Computed values

Compound & System & Functional & Result \\
\hline
the first transition state in the aqueous cleavage of the Si-O bond of SiH(OH)2-OSiH3 (a cluster model of hydrogen silsesquioxane) by F⁻ & 3 further explicit waters, etchant at 1 mol/L, associative path; at this point: Si-F forms & B3LYP-D4/C-PCM & distance between the central Si and the leaving O 1.679 Å; imag. freq. (abs. value) 118 cm^-1; Si···F distance for the bond being formed 2.265 Å; angle θ between the incipient bond and the bond to the leaving group (LG) 175 ° \\
first transition state in the aqueous cleavage of the Si-O bond of Si(OH)2-O in the ring Si(OH)2O(SiH2O)4 (a cluster model of SiO2) by water & 3 further explicit waters, in pure water, associative path; at this point: Si-O forms & B3LYP-D4/C-PCM & distance between the central Si and the leaving O 1.694 Å; imag. freq. (abs. value) 91 cm^-1; Si···O distance for the bond being formed 2.196 Å; angle θ between the incipient bond and the bond to the leaving group (LG) 177 ° \\
first transition state (TS1) along the pathway by which NH3 breaks the Si–O bond of Si(OH)3-OSiH3 (a cluster representing SiO2) in water & 3 further explicit waters, etchant at 1 mol/L, associative path; at this point: Si-N forms & B3LYP-D4/C-PCM & distance between the central Si and the leaving O 1.683 Å; imag. freq. (abs. value) 159 cm^-1; Si···N distance for the bond being formed 2.498 Å; angle θ between the incipient bond and the bond to the leaving group (LG) 179 ° \\
the fourth intermediate in the aqueous cleavage of the Si-O bond of Si(OH)F2-OSiH3 (a cluster model of SiO2) by F⁻ & 6 further explicit waters, etchant at 1 mol/L, associative path; at this point: adduct & B3LYP-D4/C-PCM & distance between the central Si and the leaving O 1.986 Å \\
second transition state in the aqueous cleavage of the Si-O bond of SiF3-OSO2OH (a cluster model of SiO2 in sulfuric acid) by water (helped by H3PO4) & 3 further explicit waters, etchant at 1 mol/L, associative path; at this point: Si-O forms & B3LYP-D4/C-PCM & distance between the central Si and the leaving O 1.706 Å; imag. freq. (abs. value) 50 cm^-1; Si···O distance for the bond being formed 3.249 Å; angle θ between the incipient bond and the bond to the leaving group (LG) 83 ° \\
second intermediate in the aqueous cleavage of the Si-O bond of Si(OH)2F-OSi(OH)3 (a cluster model of SiO2) by HF with H3O⁺ & 3 further explicit waters, etchant at 1 mol/L, its parts already together, associative path; at this point: adduct & B3LYP-D4/C-PCM & distance between the central Si and the leaving O 1.885 Å \\
the first transition state in the aqueous cleavage of the Si-O bond of Si(OH)3-OGa(OH)2(H2O) (a cluster model of a silicate of Ga) by F⁻ & 3 further explicit waters, etchant at 1 mol/L, associative path; at this point: Si-F forms & B3LYP-D4/C-PCM & distance between the central Si and the leaving O 1.696 Å; imag. freq. (abs. value) 167 cm^-1; Si···F distance for the bond being formed 2.363 Å; angle θ between the incipient bond and the bond to the leaving group (LG) 175 ° \\
the transition state of the gas-phase reaction Si(CH3)3(OCH3) + SiF(OSiH3)3 → SiF(CH3)3 + Si(OCH3)(OSiH3)3 & singlet path; second reactant: a molecular model of a fluoride; surface modeled: silica & ωB97X-D3(BJ) & incipient Si–O bond distance 1.71 Å; MBO of the forming Si–O bond 0.87 \\
first transition state in the aqueous cleavage of the Si-O bond of Si(CH3)(OH)2-OSiH3 (a cluster model of a low-k organosilicate) by two HF & 3 further explicit waters, etchant at 1 mol/L, its parts already together, associative path; at this point: Si-F forms & B3LYP-D4/C-PCM & distance between the central Si and the leaving O 1.703 Å; imag. freq. (abs. value) 112 cm^-1; Si···F distance for the bond being formed 2.159 Å; angle θ between the incipient bond and the bond to the leaving group (LG) 173 ° \\
activated complex in the gas-phase reaction between CH3CH2OH and SiCl(OSiH3)3 yielding HCl and Si(OSiH3)3(OCH2CH3) & singlet path; second reactant: a molecular model of a chloride; surface modeled: silica & ωB97X-D3(BJ) & incipient Si–O bond distance 1.90 Å; MBO of the forming Si–O bond 0.66 \\
second transition state in the aqueous cleavage of the Si-O bond of SiF2-O in the ring SiF2O(SiH2O)3 (a cluster model of SiO2) by water & 3 further explicit waters, in pure water, associative path; at this point: H transfer & B3LYP-D4/C-PCM & distance between the central Si and the leaving O 1.660 Å; imag. freq. (abs. value) 392 cm^-1 \\
first intermediate in the aqueous cleavage of the Si-O bond of Si(OH)3-OHf(OH)3 (a cluster model of a silicate of Hf) by OH⁻ & 3 further explicit waters, etchant at 1 mol/L, associative path; at this point: adduct & B3LYP-D4/C-PCM & distance between the central Si and the leaving O 1.717 Å \\
second intermediate in the aqueous cleavage of the Si-O bond of Si(OH)F2-OH by HF with H3O⁺ & 3 further explicit waters, etchant at 1 mol/L, its parts already together, associative path; at this point: adduct & B3LYP-D4/C-PCM & distance between the central Si and the leaving O 1.846 Å \\
intermediate for Si-O bond breaking in aqueous H2SO4 etching of SiO2 (cluster model Si(OH)3-OSiH3) & 3 further explicit waters, etchant at 1 mol/L, its parts already together, associative path; at this point: adduct & B3LYP-D4/C-PCM & distance between the central Si and the leaving O 1.905 Å \\
the second intermediate in the aqueous cleavage of the Si-O bond of Si(OSiH3)2(OH)-OSiH3 (a cluster model of SiO2) by HF2⁻ & 3 further explicit waters, etchant at 1 mol/L, associative path; at this point: adduct & B3LYP-D4/C-PCM & distance between the central Si and the leaving O 1.898 Å; interatomic distance between Si and F in the new bond 1.706 Å; angle between the newly bound group and the leaving group at the reaction center 177 ° \\
first transition state in the aqueous cleavage of the Si-O bond of Si(OH)3-OGe(OH)3 (a cluster model of SiGe's oxide) by water & 3 further explicit waters, in pure water, associative path; at this point: Si-O forms & B3LYP-D4/C-PCM & distance between the central Si and the leaving O 1.635 Å; imag. freq. (abs. value) 145 cm^-1; Si···O distance for the bond being formed 2.261 Å; angle θ between the incipient bond and the bond to the leaving group (LG) 84 ° \\